1. BiSb3Se6 (Cm), sheet, 1 layer: r²SCAN+D3(BJ) mean nearest-neighbour distance 2.783 Å, thickness t measured between outermost atomic centres 6.950 Å, unit cell dimension a 4.037 Å, lattice parameter b 7.031 Å
2. willemite-II trisilicon tetranitride, neutral nitrogen vacancy, Si-rich limit, 28-atom supercell: PET-OMat-S (machine-learned potential) E_f 2.67 eV
3. YNbO4 (P21), (100) surface, 10.2 Å film: DFT (PBEsol) electron affinity χ 4.07 eV
4. AlSc₂N₃ (I4/mmm, no. 139), (001) facet, 19.6 Å thick film: r²SCAN+rVV10 electron affinity χ 2.72 eV